InGaZnO4 in a low-density amorphous state at 4.75 g/cm³, In atom (neighbours O at 2.11, 2.12, 2.14, 2.14 and 2.36 Å; nearest metal Ga at 3.03 Å; 5.39 Å from the defect) at an O vacancy holding one H (charge 0; as H on metal; the missing O was bonded to 1 In, 1 Ga and 1 Zn; nearest metals Zn at 1.7 Å, Ga at 1.9 Å, In at 2.8 Å, Ga at 3.2 Å and Zn at 3.7 Å) / r2SCAN (remark: not checked against measurements; a learned potential made the glass; it may ionize in a larger cell; this method's Ga and In couplings were 30 to 70% too small in two measured radicals; the isotropic part lacks core polarization; this form is never the stable one in HSE06) / isotropic hyperfine constant A_iso of ¹¹⁵In 390 MHz / A_min(¹¹⁵In) (hyperfine principal value of smallest magnitude) 384 MHz / principal value of A(¹¹⁵In) with the second-largest magnitude 384 MHz / ¹¹⁵In A-tensor principal value (largest by absolute value) 402 MHz